## Mg3TiRh4 (R-3m), (10-10) surface, 6.3 Å film
r²SCAN results
work function φ: 4.09 eV

## Cu2Ag7 (010) (P-1), 9.6 Å thin film
r²SCAN results
work function φ: 4.08 eV

## hP6-tungsten diboride (10-10), 10.1 Å thin film
LDA results
work function φ: 4.71 eV

## La6CO5 (010) (C2/m), 10.9 Å thin film
PBEsol results
work function φ: 2.47 eV

## Hf5Se6Te4, Br substituting for Te (site 3 of 4) in a sheet, 1 in 8
BEEF-vdW results
work function φ: 4.94 eV

## CuPtMg4 (100) (I422), 6.4 Å thin film
r2SCAN+D3(BJ)-ATM results
work function φ: 3.22 eV

## Ni3La2Ge (11-20) (P-6m2), 6.1 Å thin film
r2SCAN+rVV10 results
work function φ: 3.48 eV

## SiP2 (silicon diphosphide), Se substituting for P (SeP) (site 2 of 4) in a sheet, sublattice concentration 1/32
LDA results
remark: doubtful
work function φ: 4.35 eV

## Zr4AuGaN2 (P-6m2), (11-20) surface, 8.1 Å film
PBEsol results
work function φ: 3.21 eV

## MgRh5Zn4 (P4/mmm), (110) surface, 4.2 Å film
HSE06 results
work function φ: 4.58 eV

## CoTeI (Pmmn), two-dimensional crystal, 3-layer stack
r2SCAN+rVV10 results
work function φ: 5.27 eV

## Au4Cu (I4/m), (100) surface, 9.6 Å film
r²SCAN results
work function φ: 4.94 eV

## SnNiPdTi (110) (F-43m), 8.8 Å thin film
r²SCAN results
work function φ: 4.44 eV

## BaPdGeSi2 (I4mm), (100) surface, 4.4 Å film
rev-vdW-DF2 results
work function φ: 3.77 eV

## CsCl-type iron monosilicide (110), 17.4 Å thin film
rMS-RPBEl results
work function φ: 4.83 eV

## UBaTe4 (110) (C2/m), 11.1 Å thin film
PBEsol+D3(BJ)-ATM results
work function φ: 4.41 eV